With PBEsol, we obtain for the (0 1 0) facet of barium antimonide (BaSb₂) (C2/m) (film thickness 7.7 Å) a workfunction of 3.34 eV.

With r2SCAN, we obtain for v(O)× (4-fold site) in zirconium oxide (ZrO₂) (Pca2₁) (24-atom supercell, O-rich conditions) (remark: doubtful: it includes the strain energy of another functional's geometry) a formation enthalpy of 6.27 eV.

Calculations on mercury tantalum oxide (HgTaO₃) (Pm3̄m) with vdW-DF2 (remark: doubtful) yield a D(E) averaged from about 0.4 eV below to about 0.4 eV above E_F of 0.330 states/eV per atom.

With PBE+D3(BJ), we obtain for a sheet of Ga6SeS5 (Cm) (1 layer) a mean nearest-neighbour (NN) spacing of 2.371 Å, a thickness d from the bottommost to the topmost atom of 4.807 Å, a lattice parameter a of 3.647 Å and a lattice constant b of 18.92 Å.

With PBEsol, we obtain for intermetallic Ir₄AlGa₃ (Im3̄m) a volume per atom of 13.7 Å^3/atom.

With PBE, we obtain for the (112̄0) facet of Ga₂PSb (P3m1) (film thickness 6.1 Å) an E_vac − E_CBM of 4.50 eV.

Calculations on the (1 1 0) facet of cubic CsO₄Cl (film thickness 5.7 Å) with PET-OMat-S (machine-learned potential) (remark: doubtful: the cells may differ in a second way, such as a distortion that only some of them made, so their differences needn't come from the stated change) yield a specific surface energy of 0.11 J m⁻².

With PBEsol, we obtain for the (101̄0) facet of intermetallic CoAg (R3̄m) (film thickness 6.2 Å) a mean nearest-neighbour (NN) spacing of 2.485 Å, a slab thickness between the outermost nuclei of 5.140 Å and a shortest interatomic distance of 2.297 Å.

With PBE, we obtain for nickel hydride (NiH) (Fm3̄m) a ⟨v_F⟩ of 4.073 10⁵ m/s.

With PET-OMat-S+D3(BJ) (machine-learned potential), we obtain for In₂Ga₆Te₃Se₅ (P3m1) a bulk modulus K of 28 GPa.

Calculations on the (112̄0) facet of indium aluminum phosphide (InAlP₂) (P3m1) (film thickness 8.0 Å) with rSCAN yield an E_vac − E_CBM of 3.84 eV.

With PBE+D3(BJ), we obtain for a sheet of Sn2SeS3 (P-3m1) (1 layer) a cleavage energy of 0.34 J m⁻².